Formula & Space group & System & Method & Remark & Ionization energy [eV] \\
\hline
Ag$_{2}$AuF$_{6}$Ga & C2/m & (010) facet, 12.8 Å film & r²SCAN+D3(BJ)-ATM & - & 6.7 \\
HfS$_{3}$Se$_{3}$Sn$_{2}$ & - & free-standing 2D crystal & HISS & doubtful & 6.9 \\
AsGe$_{3}$P$_{2}$ & C2/m & free-standing 2D crystal, 2 layers & sX-LDA & - & 5.5 \\
KIrSe2 & R-3m & (11-20) surface, 7.7 Å film & TASK & - & 3.4 \\
AlB$_{5}$N$_{6}$ & C2 & (100) facet, 11.9 Å film & PBEsol+D3(BJ) & - & 6.9 \\
Cl$_{2}$H$_{2}$MnO & Pnma & (100) facet, 13.3 Å film & HSE12 & - & 7.3 \\
In2GaTeSe2 & - & neutral Ga vacancy (next to 1 In, 2 Se and 1 Te) in a sheet, 36-atom cell & HSEsol & doubtful & 5.9 \\
ordered Ga$_{0.5}$Al$_{1.5}$NP & P3m1 & (11$\bar{2}$0) facet, 5.2 Å film & GAM & - & 5.4 \\
Br$_{6}$CdCsY & P312 & (11$\bar{2}$0) facet, 7.2 Å film & SOGGA & - & 6.6 \\
ordered Cd$_{0.6}$Zn$_{0.4}$Se$_{0.2}$Te$_{0.8}$ & R3m & (11$\bar{2}$0) facet, 8.8 Å film & rev-vdW-DF2 & - & 5.4 \\
In2Ga3P4As & Cm & (010) surface, 4.0 Å film & MS-PBEl & - & 5.5 \\
digallium pentatelluride & Cmc2$_{1}$ & free-standing 2D crystal, 1 layer & rev-vdW-DF2 & - & 5.1 \\
Lu2O2Se & P-3m1 & (11-20) surface, 5.6 Å film & HSE06 & - & 4.8 \\
K$_{2}$NiO$_{2}$ & I4/mmm & (110) facet, 11.1 Å film & HISS & - & 5.8 \\
Li4OBr2 & I4/mmm & (100) surface, 7.8 Å film & WC & - & 5.8 \\
ferruccite (sodium fluoborate) & - & (100) facet, 10.2 Å film & optB88-vdW & doubtful: the cell isn't fully relaxed & 9.7 \\
AcZnAsO & P4/nmm & (101) surface, 7.6 Å film & r2SCAN & - & 2.7 \\
CeCuOTe & P4/nmm & (100) facet, 6.0 Å film & r2SCAN & - & 2.9 \\
CdMgO$_{6}$Zn$_{4}$ & C2/m & (100) facet, 6.5 Å film & HLE16 & - & 6.7 \\
silver tetrachloroaurate & C2/c & free-standing 2D crystal, 1 layer & rVV10 & - & 6.9 \\
S$_{5}$Se$_{5}$Sn$_{4}$Ti & Cm & free-standing 2D crystal, 1 layer & LDA & doubtful & 5.9 \\
BN$_{2}$Sc & P3m1 & (11$\bar{2}$0) facet, 4.6 Å film & PBEsol & - & 3.4 \\
CuPdBiSe3 & P212121 & (010) surface, 11.9 Å film & optB88-vdW & - & 5.3 \\
Ag$_{2}$Ba$_{2}$Se$_{5}$Th & C2/m & (010) facet, 6.5 Å film & HSE06 & - & 4.7 \\